Calculated properties

We ran r²SCAN+rVV10 on the (0001) surface of Sr2PBr [R-3m] (remark: may be polar) and found that its surface energy is 0.90 J/m2.

When the (121) surface of Mg2SnSe4 [Pnma] is calculated with r²SCAN, the surface energy is 0.40 J/m2.